{"compound": "a 3-atom Mn cluster on Si(100)-(2×1), with one H on each dimer atom", "system": "lowest form found, including any reaction with the surface", "method": "r2SCAN+rVV10", "remark": "this method missed its lab check; an atom lies within the surface; includes the cost of raising sunken adatoms to the surface; it reacts with the surface, and a lower structure may well be missing", "binding energy per atom against isolated adatoms (positive if bound) [eV]": 0.47}